Computed values

r²SCAN run on BiPO4 (I41/amd) finished: lowest optical phonon at the zone centre (negative if imaginary) = 78.39 cm⁻¹
PET-OMAD-S (machine-learned potential) run on delafossite RhCuO₂ finished: lowest optical phonon at the zone centre (negative if imaginary) = 127.6 cm⁻¹